{"compound": "H solute atom in the [001]-tilt Σ5 (210) symmetric grain boundary of bcc W", "system": "solute coverage of one atom per 0.90 nm²", "method": "RPBE", "remark": "the same calculation in r2SCAN missed its lab check", "ΔE_seg for the lowest-energy segregation site, bulk W interstitial reference (negative = attractive) [eV]": -0.97}